Simulation summary

With HSE06 hybrid DFT, we obtain for Ti6IrBi in Pm-3 a theoretical band-gap energy of 0.00 eV. Calculations on TaNbSi$_3$As in Cm with SOGGA yield an atomic volume of 16.1 Å3/atom. With r2SCAN+D3(BJ)-ATM+SOC, we obtain for InGa2BAs2P2 in Cm a m$_h$* (harmonic average over directions) of 0.173 m_e and an excess enthalpy over a mechanical mixture of Cm InGa$_2$BAs$_4$ and Cm InGa$_2$BP$_4$ of -3.371 meV atom⁻¹. With Stillinger-Weber (force field), we obtain for cadmium mercury zinc telluride (CdHg$_3$Zn$_4$Te$_8$) in P3m1 an elastic tensor component C$_{44}$ of 14.65 GPa, a Poisson's ratio from the Hill-averaged bulk and shear moduli of 0.334, a polycrystalline longitudinal elastic wave velocity v$_l$ of 3.285 km s⁻¹, a polycrystalline shear wave velocity of 1.642 km s⁻¹ and a Θ$_D$ (elastic) of 174.7 K.